{"formula": "Mg5SSe4", "sg": "R3m", "xc": "r²SCAN", "lowest optical phonon at the zone centre (negative if imaginary) [cm⁻¹]": 38.26, "mean electronic relative permittivity": 4.152, "long-wavelength refractive index (mean over directions)": 2.038, "birefringence (extraordinary less ordinary index)": -0.002}
{"formula": "MgZnSnO4 (magnesium zinc tin oxide)", "sg": "Imma", "xc": "r²SCAN", "mean electronic relative permittivity": 3.659, "long-wavelength refractive index (mean over directions)": 1.913}
{"formula": "Cs2TlInI4 (cesium thallium indium iodide)", "sg": "P2/m", "xc": "HSE", "formation energy [eV/atom]": -1.2}
{"formula": "Ca2Rh3As (calcium rhodium arsenide)", "sg": "R-3m", "case": "ε_biax = +1% in the (0001) plane", "xc": "r²SCAN", "strain normal to the (0001) plane [%]": -0.771}